transition state for the gas-phase ligand-exchange reaction VOCl3 + BH3 → VH(O)Cl2 + BH2Cl, singlet channel, step 1 out of 2 | ωB97X-D3(BJ) | imaginary-mode wavenumber (magnitude) 130 cm-1 | vanadium–boron interatomic distance for the additional bond joining the reactants 2.68 angstrom | Mayer bond order of the extra vanadium–boron bond connecting the two reactant fragments 0.19 | sum of Hirshfeld charges on the atoms of the first reactant 0.20 e
amorphous SiO2 bearing 4.1 OH groups per square nanometer, surface O atom (bonded to H and Si, and to Al of the adsorbate; donating an H bond to O; 0.1 Å below the adsorbate-free surface's top heavy atom) beside intact adsorbed AlHMe2, adsorbed at an areal density of 0.69/nm² | r2SCAN ΔSCF on r2SCAN+rVV10 geometries (remark: its lab check passed, but had no case like this; one small patch, and a learned potential made the glass; the surface is metastable, as it has a lower form; at best metastable, as a reacted form is lower) | O 1s BE (vs. E_vac of the adsorbate-free surface, one-point calibration to experiment) 538.89 eV | XPS chemical shift of O 1s from the substrate component 0.68 eV | O 1s initial-state shift vs. the substrate line 0.49 eV | final-state contribution to the O 1s core-level shift relative to the substrate peak 0.19 eV
second activated complex formed as HF breaks the Si–N bond of Si(NH2)(OH)2–NH2 (a cluster mimicking silicon nitride) in aqueous medium, 3 further explicit waters, etchant at 1 mol/L, associative path; at this point: Si-N breaks | ωB97M-V/SMD//B3LYP-D4 | Si-N Wiberg bond order (bond to the leaving group) 0.09 | net atomic charge of the silicon centre from intrinsic atomic orbitals 1.94 e | net atomic charge of the leaving N from IAO population analysis -0.86 e
gas-phase reaction WO2HI → WO2 + HI | ωB97M(2)//PBE0-D3(BJ) (remark: not checked against measurements) | ΔH_rxn at 298 K 374.1 kJ/mol
amorphous phase of InGaZnO4 (270 K/ps quench), O atom (bonded to 3 In and 1 Ga; 3.64 Å from the defect) at an O vacancy (charge +2; the missing O was bonded to 1 In, 1 Ga and 1 Zn; nearest metals Zn at 2.1 Å, In at 2.5 Å, Ga at 3.0 Å, Ga at 3.1 Å and Ga at 3.5 Å) | LAK on r2SCAN geometries (remark: such values missed their lab check; a learned potential made the glass) | oxygen-17 quadrupolar coupling C_Q 2.67 MHz
NiSi2 (Fm-3m), randomly placed Ni vacancies, 5.8 per 100 lattice sites, or 17% of the Ni sites | LDA on PBEsol geometries | N(EF) 0.31 states/(eV atom)
N transfer from adsorbed HfNF to the Hf/N-terminated HfN(100) surface to give HfF* and N* | harmonic transition-state theory on rev-vdW-DF2 (remark: this method missed its lab check on barriers; the program warned about an electronic state; the saddle has no imaginary mode on a rigid slab) | base-10 logarithm of the per-site reverse rate constant in s⁻¹ at 300 °C and unit coverages 10.3
CdS (P63mc, No. 186), shear displacement of 1/3[1-100] across the (0001) slip plane, glide set | HSE06 on r2SCAN geometries (remark: not checked against measurements) | γ_usf with in-plane atomic positions held fixed and relaxation along the plane normal 603 mJ/m² | GSFE at full slip (normal relaxation only) 14.6 mJ/m²